| crystal | symmetry | theory | cell volume per atom [Å³ per atom] |
|---|---|---|---|
| Ba2MgNb4O9 | P4/mmm | r²SCAN | 13.7 |
| Bi11MnO11(SO3)6F | P1 | r²SCAN | 14.1 |